First-principles data

- in-plane diffusion of Zn in the Σ3 (112)/[1-10] symmetric tilt GB of BCC Mo: DFT (PBEsol) (remark: the same calculation in r2SCAN missed its lab check) Zn_Mo–V_Mo pair migration barrier along [1-10] 1.44 eV, Zn_Mo–V_Mo pair migration barrier along [11-1] 1.24 eV